r²SCAN with HSE06 band edges predicts that vanadium on the Nb site in monoclinic aluminum orthoniobate (remark: Its formation energy is below zero at every Fermi level, so either the crystal takes up this defect in bulk, or a competing phase that would limit it isn't listed) has a transition level above valence band (+1/0) of 0.86 eV, a transition level below conduction band (+1/0) of 4.25 eV, a transition level above valence band (0/-1) of 3.59 eV and a transition level below conduction band (0/-1) of 1.53 eV.

HSE predicts that interstitial H in ottemannite Sn2S3 (Pnma) has a transition level above valence band (+1/-1) of 1.03 eV and a transition level below conduction band (+1/-1) of 0.31 eV.